Ca3Rh9Sn3Si2 in P-62m / DFT (r2SCAN) / interband ε2 (0.5 eV) 68 / interband ε2 (0.75 eV) 29 / interband ε2 (1 eV) 28 / interband ε2 (1.25 eV) 31 / interband ε2 (1.5 eV) 24 / interband ε2 (2 eV) 19
Cu2PdMn in P4/mmm, #123 / DFT (r2SCAN) / states at the Fermi level per eV per atom of its element (Mn 3d) 0.13 / states at the Fermi level per eV per atom of its element (Pd 4d) 0.072 / states at the Fermi level per eV per atom of its element (Cu 3d) 0.061
Rh3CuZn2 in Cmmm / DFT (r2SCAN) / mean Bader basin volume (Rh) 15.8 Å³ / mean Bader basin volume (Cu) 10.5 Å³ / mean Bader basin volume (Zn) 10.4 Å³
Ba3UN4 in Fmm2 / DFT (r2SCAN) / nearest neighbours (U–N) 2.02 Å / nearest neighbours (Ba–N) 2.79 Å
TaSe3 in P21/m, #11 / r²SCAN+rVV10 / elastic constant (C46) 13.6 GPa
GaIn3IrCa in Pmma, #51 / DFT (r2SCAN) / absorption of a small sphere in water (400 to 700 nm) 12 μm²/μm³ / absorption of a small sphere in water (700 to 1350 nm) 3.4 μm²/μm³
Tl2PbTcBr8 in P2/m / r²SCAN+rVV10 / quadrupole coupling size (Tc) 14.3 MHz / highest NQR line (Tc) 2.39 MHz
ordered Hf0.75Ti0.25Rh in P4/mmm, #123 / DFT (r2SCAN) / volume 16.6 Å³/atom
KAuN4O12 in P21/c, #14 / DFT (r2SCAN) / field gradient Vzz (K) 1.12 ×10²¹ V/m² / field gradient's asymmetry (K) 0.79 / quadrupole coupling size (K) 1.64 MHz / highest NQR line (K) 0.900 MHz
V2Ba2RbF11 in I4/mmm, #139 / r²SCAN+U / energy above hull 17 meV/atom / density 4.10 g/cm³
AuYSrS3 in Cmcm, #63 / DFT (r2SCAN) / distance to the next valence band 0.00 eV
SnZn2Sc5 in I4/mcm, #140 / DFT (r2SCAN) / resistivity times mean free path along worst axis 57.4 ×10⁻¹⁶ Ω m²
Sn2Zn3Ru2 in Pnma, #62 / DFT (r2SCAN) / electrons per atom (filled shells, Ru 4d) 7.8 / band centre from the Fermi level (filled shells, Ru 4d) -2.16 eV / electrons per atom (filled shells, Zn 3d) 10 / band centre from the Fermi level (filled shells, Zn 3d) -7.46 eV / electrons per atom (filled shells, Sn 5s) 1.5 / band centre from the Fermi level (filled shells, Sn 5s) -7.74 eV
KSb2F7 in P21/c, #14 / r²SCAN+rVV10 / mean Bader charge (K) 0.91 e / mean Bader charge (Sb) 2.22 e / mean Bader charge (F) -0.77 e
Sr3Cu4Zn4 in Immm / DFT (r2SCAN) / bulk modulus 53 GPa
AlRu4Sc3 in Pmmm, #47 / DFT (r2SCAN) / electrons per atom (filled shells, Sc 3d) 1.8 / band centre from the Fermi level (filled shells, Sc 3d) -1.93 eV / electrons per atom (filled shells, Ru 4d) 7.6 / band centre from the Fermi level (filled shells, Ru 4d) -1.78 eV / electrons per atom (filled shells, Al 3p) 2.1 / band centre from the Fermi level (filled shells, Al 3p) -3.02 eV
Hf2RhGe2 in C2/m / DFT (r2SCAN) / formation energy -0.80 eV/atom
Pt2Ni2Mo in C2/m, #12 / DFT (r2SCAN) / elastic constant (C44) 151 GPa / elastic constant (C55) 94.8 GPa / elastic constant (C66) 136 GPa / elastic constant (C15) 52.6 GPa / elastic constant (C25) -5.7 GPa / elastic constant (C35) -18.9 GPa
ZrAg2S3 in Cc, #9 / DFT (r2SCAN) / density 5.54 g/cm³
CuI2O6 in P21/m, #11 / r²SCAN+rVV10 / electron mass (at 13° from the normal to the ab plane) 1.7 m_e / electron mass (along b) 4.6 m_e / electron mass (at 13° from a) 10 m_e
RhNi2Co in Ama2, #40 / DFT (r2SCAN) / magnetisation 1.16 T / spin polarisation at Fermi level -71 %
TiNi3Se2S2 in Cmm2, #35 / DFT (r2SCAN) / bulk modulus 38 GPa
HfLa2N2Se2 in I4/mmm, #139 / DFT (r2SCAN) / electron mass (in the ab plane) 0.24 m_e / electron mass (along c) 29 m_e
UTl2NaCl6 in C2/m, #12 / r²SCAN+U shifted to the HSE06 gap / refractive index at 589 nm (nearly perpendicular to the bc plane) 1.90 / refractive index at 589 nm (along b) 1.90 / refractive index at 589 nm (at 10° from c) 1.93